Calculated properties

RuGa3 (space group P42/mnm)
functional: r2SCAN
EFG V_zz (Ru): 1.73 ×10²¹ V/m²
η of the EFG at Ru: 0.42
size of the Ru NMR quadrupolar coupling C_Q: 19.2 MHz
max. NQR freq. (Ru): 5.59 MHz

CaPt2In7 (space group I4/mmm)
functional: r2SCAN
mean Bader atomic volume of calcium: 14.6 Å³
mean Bader atomic volume of platinum: 25.5 Å³
mean Bader atomic volume of indium: 24.5 Å³